We ran BLYP+D3(BJ) on RbCa2Cl5(100) [Immm] (4.2 Å film) and found that its valence band maximum below the vacuum level is 6.24 eV.
We ran r2SCAN on BaAg2Ga3 [P6/mmm] and found that its B0 is 62 GPa.
When a freestanding sheet of CuAsO2 [P-1] (2 layers) is calculated with LDA+U, the electron effective mass is 0.98 m₀.
When a silicon-for-phosphorus substitution (site 3 of 4) in ordered In0.625Ga0.375P0.5As0.5 [R3m] (1 in 12) is calculated with PBEsol (remark: doubtful: it relaxed to a cell whose proportions differ from the given one's by over 8%), the substitutional energy is 1.62 eV.
We ran PET-MAD-S 1.6 (machine-learned potential) on ZrTa2NbN4 [P4mm] and found that its B0 is 263 GPa.
We ran SevenNet-l3i5 (machine-learned potential) on PtCu2Al [I-4m2] and found that its B0 is 159 GPa.
We ran PET-OMat-S (machine-learned potential) on Ta5MoMn2Ga4C4 [Cm] (far pair) and found that its pairwise interaction energy ΔE_int (positive = repulsive) is 0.050 eV.
We ran r2SCAN on V3CoNi2(101) [P4/mmm] (9.8 Å film) and found that its work function is 4.44 eV.
We ran SevenNet-0 (machine-learned potential) on a neutral phosphorus-site vacancy (site 7 of 7) in In3GaAl3P7 [Cm] (42-atom cell, from the pure elements) (remark: doubtful) and found that its formation enthalpy is 1.25 eV.
We ran r²SCAN+rVV10 on K5H4F(100) [Immm] (5.9 Å film) and found that its surface energy per unit area is 0.43 J/m^2.
When Ge substituting for Zn in Cu2ZnSnS4 [I-42m] (1 in 4) is calculated with HISS, the calculated maximum gap around the Fermi energy is 1.077 eV and the calculated ε(lowest unoccupied) − ε(highest occupied) is 1.077 eV.
We ran MEAM (force field) on the (001) surface of TiPd4 [I4/m] (7.7 Å film) and found that its surface energy per unit area is 2.27 J/m^2.
When Rh2Ni(10-10) [P-3m1] (9.1 Å film) is calculated with r2SCAN, the total magnetic moment per atom is 0.46 Bohr magnetons per atom.
When La6InSn2 [P-62m] is calculated with r²SCAN+D3(BJ)-ATM, the average volume per atom is 33.4 Å^3/atom.
When rubidium calcium trichloride(100) [I4/mcm] (3.7 Å film) is calculated with HSE06, the E_vac − E_CBM is 1.90 eV.
We ran PBEsol on Fe4Co2SiGe [P-4m2] and found that its density is 8.439 g cm⁻³, its average distance from each atom to its closest neighbor is 2.409 Å, its average distance from Ge to its 8 nearest neighbors is 2.434 Å and its average distance from Si to its 8 nearest neighbors is 2.400 Å.
We ran r2SCAN on a (110)-oriented film of ZrAg4 (about 14 Å thick ({210} on the underlying cubic axes), with Cu for the outermost Ag) and found that its density of states within about 0.2 eV of the Fermi energy is 0.440 states/eV per atom.
We ran rVV10 on Zr3TaSe8 [C2/m] and found that its density of states within about 0.4 eV of the Fermi energy is 0.342 states/eV per atom.
When ZrFeNi4 [F-43m] is calculated with PBEsol, the average volume per atom is 12.2 Å^3/atom.
We ran r2SCAN on Ag2CdSnS3Se [Cm] and found that its formation energy per atom is -0.46 eV per atom.
We ran PBEsol on ScCuOS [P4/nmm] and found that its θD^el is 377.7 K.
We ran r2SCAN on SrMnSb2(100) [P4/nmm] (6.5 Å film) (remark: not the ground state) and found that its calculated band gap Eg is 0.00 eV.
When Sr2Ag2ZrS5(010) [C2/m] (5.8 Å film) is calculated with HSE06, the calculated minimum direct band gap is 1.046 eV.
When Zr2N2Se(10-11) [P6_3/mmc] (6.1 Å film) is calculated with HSE06, the surface energy per unit area is 1.50 J/m^2.
We ran BEEF-vdW on V4FeGe3(101) [I4/mcm] (8.5 Å film) and found that its work function is 4.59 eV.
We ran r2SCAN on Mg2PdAu8(001) [C2/m] (6.2 Å film) and found that its average distance from each atom to its closest neighbor is 2.752 Å, its height difference between the highest and lowest nuclei in the film is 5.269 Å and its shortest interatomic contact is 2.704 Å.
We ran r²SCAN+rVV10 on Cu substituting for Pd in BaPd2Al3 [P6/mmm] (1 in 12) and found that its substitutional energy is 1.10 eV.
When a neutral silicon antisite on the titanium site in TiSi4C5 [Imm2] (50-atom cell, from the pure elements) is calculated with PBEsol, the formation enthalpy is -0.83 eV.
We ran r2SCAN on Mg2Al3GaO8 [R-3m] and found that its electron effective mass is 0.37 m₀.
When a neutral aluminum-site vacancy (4-fold site) in GaAlS3 [P1] (30-atom cell) is calculated with r2SCAN, the average outward breathing displacement of the defect's nearest neighbours is -0.043 Å and the largest host-atom relaxation distance is 0.704 Å.
When In2GaAs2Sb(10-10) [P-3m1] (10.2 Å film) is calculated with PBEsol, the average distance from each atom to its closest neighbor is 2.658 Å, the height difference between the highest and lowest nuclei in the film is 10.72 Å and the shortest interatomic contact is 2.405 Å.
We ran r2SCAN on Co substituting for Cu in TiCu2 [Fd-3m] (1 in 16) (remark: doubtful) and found that its cell length a is 6.852 Å, its avg. dopant–NN distance (6 neighbors) is 2.437 Å and its volume change per atom is -0.646 %.